Simulation summary

r2SCANh gives Cs2Pd3Se4 (Fmmm) a magnetization M of 0.00 μ_B/atom.
DFT (r2SCAN) predicts that the (118) surface of Y3Ni8Ge8 (I4/mmm) (remark: on (118), O next to Y, H to Ni and Y) has a DFT-r2SCAN reaction barrier for H2O dissociation from the adsorbed molecular precursor of 0.57 eV, a dissociative chemisorption energy of H2O with fragments on neighbouring sites at the r²SCAN level of -1.43 eV and a transition-state (TS) energy for H2O splitting at the r2SCAN level of -0.49 eV.
G0W0 with spin-orbit coupling gives W3TeSe5 (Cm) a calculated E_gap of 1.23 eV.
r2SCAN, against HSE06's band edges predicts that N_O in K2Tl2V2O7 (P-3m1) has a dopant acceptor level above the VBM of 0.78 eV and a deepest defect transition level, from the nearer of the VBM and CBM of 0.78 eV.
DFT (r2SCAN) gives TaVO4 (I41md) a formation energy per atom of -2.94 eV per atom.
DFT (r2SCAN) gives Lu2InSi2 (P4/mbm) a crystallographic density D_x of 8.57 g cm⁻³, an energy relative to the most stable decomposition products of 29 meV atom⁻¹, an energy of cohesion of 4.73 eV per atom and a density of states at the Fermi level of 0.31 per eV per atom.
DFT (r2SCAN) predicts that Ni15OsIr2Zn2 (R-3m) has a shear elastic modulus of 102 GPa and an E of 266 GPa.
DFT (r2SCAN) predicts that SrLaAlGeO6 (100) (F-43m) (remark: may be polar) has a γ_surf of 1.65 J m⁻².
r2SCAN+rVV10 predicts that TiSn2O4 (Pbam) has a V/N of 15.1 A^3/atom.
r2SCANh predicts that Ag2Ru2O7 (Fd-3m) has a calculated E_gap of 0.29 eV.
OFR2 predicts that Fe3C (P6322) has a crystallographic density D_x of 7.53 g cm⁻³ and a density of states at the Fermi level of 0.62 per eV per atom. In experiments on Fe3C (cohenite (cementite), Pnma), the density is 7.68 g/cm³ (calculated from cell, X-ray).
r2SCAN+rVV10 gives Pd2SbTe2 (P63/mmc) a formation energy per atom of -0.39 eV per atom.